[PBEsol (partly with r2SCAN force constants) + T-matrix] AlN, Fe(i) center, +1 charge state with 3 unpaired e⁻ (remark: not checked against measurements; the defect's scattering is probably a little low; a charged defect's resonance can depend on the cell's size; leaves out scattering by the defect's spin or reorientation): lowest frequency of resonant phonon scattering, identified from phase shifts, sharp or broad = 4.7 THz
[DFT-r2SCAN] fluorite PtAl2(110) with a flat, clean surface, surface unit cell of area 148 Å²: relaxation of the surface layer spacing d12 (positive if it expands) = -4.6 %
[PBEsol ΔSCF on r2SCAN+rVV10 geometries] bare (111)-oriented aluminum surface, C atom (in C12H10Co2O6; bonded to 3 H and C; one of 3 alike) of reacted dicobalt hexacarbonyl tert-butylacetylene (rearranged), θ = 0.91 nm⁻² (remark: not checked against measurements; other products may be lower; the hole is probably overscreened in this small cell; a charge-transfer final state, so the main line may lie higher): core-level C 1s binding-energy shift (relative to C bonded to 3 H and C in gaseous CCTBA, after adding the adsorbate-free surface's work function) = -1.25 eV
[RPBE//r2SCAN+rVV10] H/Si(110) at a coverage of one H on every top-layer Si atom, etch step (*Si)(*SiH)Si(OH)2 + H2O(g) + H2O(g) → (*Si)Si(OH)3 + *SiH2 + H2O(g) (H2O breaking the Si-Si chain bond, with a second H2O as the proton's relay; once the site has reacted with 1 H2O), computational cell spanning 1.25 nm² in the surface plane (remark: not checked against measurements): total binding energy of the two coadsorbed reactants relative to the free molecules and surface (negative if bound) = -0.41 eV, reaction energy from separated reactants to separated products = 0.44 eV, ΔE (separated reactants → adsorbed products) = 0.54 eV, desorption energy of the gas-phase product = -0.10 eV